O vacancy in amorphous In-Ga-Sn-Zn oxide (In:Ga:Sn:Zn = 2:1:1:2), 2 In, 1 Ga and 1 Zn in the first coordination shell of the O site, averaged over 3 sites by HSE06 hybrid DFT (remark: a learned potential made the glass; probably too shallow; leaves out levels buried in the valence band; some of its traps are shallow in r2SCAN, and may ionise in a larger cell) → filled Kohn-Sham defect level relative to the conduction band minimum (charge 0) -0.98 eV
V_O in amorphous In-Ga-Zn-O (In:Ga:Zn = 4:1:1 at. ratio), O site coordinated to 4 In, mean of 7 sites by HSE06 hybrid DFT (remark: a learned potential made the glass; probably too shallow; leaves out levels buried in the valence band; some of its traps are shallow in r2SCAN, and may ionise in a larger cell) → filled Kohn-Sham defect level relative to the conduction band minimum (charge 0) -0.91 eV
vacant O site in amorphous In–Sn oxide (In:Sn = 5:1), averaged over sites by DD-PBE0 (remark: a learned potential made the glass; leaves out levels buried in the valence band, so may be too shallow; some of its traps are shallow in r2SCAN, and may ionise in a larger cell) → filled Kohn-Sham defect level relative to the conduction band minimum (charge 0) -1.23 eV
an O vacancy in amorphous Al-Sn-Zn oxide (Al:Sn:Zn = 1:2:4), mean over sites by HSE06 hybrid DFT (remark: a learned potential made the glass; probably too shallow; leaves out levels buried in the valence band, so may be too shallow) → filled Kohn-Sham defect level relative to the conduction band minimum (charge 0) -1.47 eV
amorphous indium titanium oxide (In:Ti = 5:1 in atomic ratio) with interstitial hydrogen, averaged over sites by HISS (remark: a learned potential made the glass; not checked against measurements; leaves out levels buried in the valence band, so may be too shallow; some of its traps are shallow in r2SCAN, and may ionise in a larger cell) → filled Kohn-Sham defect level relative to the conduction band minimum (charge -1, as a hydroxyl beside two trapped electrons) -1.46 eV
H at an interstitial site in amorphous In-Ga-Mg oxide (In:Ga:Mg = 1:1:1 at. ratio), averaged over sites by HSE06 (relaxed in HSE06) (remark: a learned potential made the glass; not checked against measurements; leaves out levels buried in the valence band, so may be too shallow; some of its traps are shallow in r2SCAN, and may ionise in a larger cell) → filled Kohn-Sham defect level relative to the conduction band minimum (charge -1, as a hydroxyl beside two trapped electrons) -1.42 eV
interstitial H in amorphous In-Si oxide (In:Si = 14:1), mean over sites by HSE06 hybrid DFT (remark: a learned potential made the glass; not checked against measurements; leaves out levels buried in the valence band, so may be too shallow; some of its traps are shallow in r2SCAN, and may ionise in a larger cell) → filled Kohn-Sham defect level relative to the conduction band minimum (charge -1, as a hydroxyl beside two trapped electrons) -0.56 eV